Task: estimate the PET-MAD-S 1.6 (machine-learned potential) result for intermetallic W₇Re (space group P4̄m2).
Answer: elastic constant C44 97.60 GPa, Poisson's ratio (Hill average) 0.284, longitudinal speed of sound in a polycrystal 4.689 km/s, transverse speed of sound in a polycrystal 2.574 km/s and elastic Debye temperature 339.0 K

Q: What does DFT (PBEsol) give for the yttrium iron oxide YFeO₃ (space group P6₃/mmc) (+4.5% biaxial strain in the (0001) plane, other dimensions held) (remark: not the ground state)?
A: The density of states within about 0.2 eV of the Fermi level is 0.521 states/eV per atom, the spin polarisation near the Fermi level is 19.02 %, the largest spin moment on one atom is 3.306 μB, the energy relative to the unstrained cell is 47.19 meV/atom and the mean in-plane stress, positive in tension is 12.40 GPa.

Q: What does DFT (PBE) give for the indium antimonide InSb (space group Pmmn) (-0.5% biaxial strain in the (100) plane)?
A: The longest distance from Sb to its first shell of neighbours is 3.112 Å and the strain normal to the (100) plane is 0.671 %.

Q: What does DFT (PBEsol) give for Li3FeN2 (space group Ibam) (at 8 GPa)?
A: The volume is 8.1 Å³ per atom.